Calculated properties

According to DFT-PBE, the (001) facet of huanzalaite (magnesium tungstate) (d$_{slab}$ = 7.5 Å) has a mean distance to the nearest neighbour of 1.859 Å, a distance between the film's outermost nuclei of 6.863 Å and a shortest distance between two atoms of 1.776 Å. At the DFT-PBEsol level, the (11$\bar{2}$0) facet of TaNb$_{3}$C$_{4}$ in R$\bar{3}$m (d$_{slab}$ = 6.3 Å) (remark: doubtful) shows a density of states within about 0.2 eV of the Fermi level of 0.455 states/eV per atom. According to PBE+D3(BJ), cadmium tin phosphide chalcopyrite (remark: doubtful: the gap is so narrow that the bands may be inverted) has a hole mass (harmonic mean over directions) of 0.070 m_e. At the DFT-PBEsol level, the (010) facet of InGaN$_{2}$ in Cm (d$_{slab}$ = 8.4 Å) shows an ionization potential of 5.53 eV. According to DFT-PBE, Al$_{4}$As$_{3}$PO$_{16}$ in I$\bar{4}$ has a formation energy of -2.09 eV/atom. According to HSE06@PBE, a film, in (110) orientation, of KCl (potassium chloride) (slab thickness of about 9 Å) has an electron affinity of 1.19 eV. According to DFT-PBEsol, the (001) facet of IrCoSi$_{2}$ in P2$_{1}$ (d$_{slab}$ = 4.6 Å) has a mean distance to the nearest neighbour of 2.312 Å, a distance between the film's outermost nuclei of 2.846 Å and a shortest distance between two atoms of 2.266 Å. According to r²SCAN+D3(BJ), a nanosheet of o-silicon phosphide (N = 2 layers) has a hole mass (harmonic mean over directions) of 2.067 m_e. According to DFT-PBEsol, In$_{3}$PAsSb in P3m1 has a formation energy of -0.12 eV/atom. According to DFT-PBE, the (0001) facet of Cu$_{3}$Sn in P6$_{3}$/mmc (d$_{slab}$ = 4.3 Å) has a surface energy of 0.89 J/m2. At the DFT-PBE level, the (001) facet of Al (aluminum) in Fm$\bar{3}$m (d$_{slab}$ = 8.1 Å) shows a work function of 4.34 eV. In the lab, it shows a work function of 4.41 eV (fcc, (001) face). According to DFT-PBEsol, the (110) facet of Ni$_{3}$Al$_{4}$ in C2/m (d$_{slab}$ = 10.8 Å) has a surface energy of 1.72 J/m2. According to PBE+D3, a neutral O vacancy (next to 1 Cd and 3 Zn) in CdZnO$_{2}$ in P3m1 (36-atom simulation cell, with respect to the elemental phases) (remark: doubtful: it includes the strain energy of another functional's geometry) has a formation energy of 3.53 eV. According to DFT-PBE, the (11-20) surface of SnGe3 in P3m1 (8.4 Å film, hydrogen-capped) has an ionization potential of 4.66 eV. At the DFT (r2SCAN) level, a Ga-for-Ge substitution (site 3 of 3) in Ge$_{3}$Si$_{5}$ in R3m (site fraction 1/12) shows a calculated widest gap near the Fermi level of 0.604 eV and a calculated gap between filled and empty levels of 0.000 eV. At the DFT-PBEsol level, the (100) facet of NbWGe$_{2}$Si$_{2}$ in C2/m (d$_{slab}$ = 12.2 Å) shows a density of states within about 0.2 eV of the Fermi level of 0.572 states/eV per atom. At the DFT-PBE level, Al$_{5}$GaN$_{6}$ in P31m shows a calculated band gap of 3.62 eV. According to SevenNet-l3i5 (machine-learned potential), a neutral Hf vacancy (site 1 of 3) in Hf$_{3}$Ti$_{3}$N$_{4}$O$_{6}$ in Cm (48-atom simulation cell, with respect to the elemental phases) has a formation energy of 10.54 eV. At the PBE+D3(BJ) level, Bi$_{4}$SeS$_{5}$ in Pm shows a hole mass (harmonic mean over directions) of 0.293 m_e, a shear modulus (Hill average) of 23.60 GPa, a Young's modulus (Hill average) of 58.42 GPa, a highest zone-centre vibration of the computed cell of 255.2 cm⁻¹ and an energy of mixing from Bi2Se3 and Bi2S3 in the R-3m structure of -2.860 meV/atom. At the WC level, Sb at a substitutional site in a sheet of P (phosphorus) (with 12.5% antimony) (remark: doubtful) shows an electron affinity of 4.22 eV. At the DFT (r2SCAN) level, the (010) surface of lautite (CuAsS) in Pnma (3.8 Å film) shows a density of states within about 0.2 eV of the Fermi level of 0.152 states/eV per atom. At the DFT-PBE level, the (010) facet of sinoite (disilicon dinitride oxide) (d$_{slab}$ = 11.1 Å) shows a mean distance to the nearest neighbour of 1.661 Å, a distance between the film's outermost nuclei of 9.770 Å and a shortest distance between two atoms of 1.612 Å. At the DFT-PBE level, Heusler Ni$_{2}$MnSn in Fm$\bar{3}$m shows a magnetic moment of 1.02 μB/atom. Experimentally, it has a saturation moment per atom of 0.995 μB (L2_1 Heusler). According to PET-OMat-S (machine-learned potential), the (100) facet of manganese aluminum boride MAB phase (d$_{slab}$ = 7.2 Å) has a surface energy of 3.01 J/m2.